Simulation summary

[r²SCAN] Zn₂Li₂O₃ (No. 12): magnetization M = 0.00 μB per atom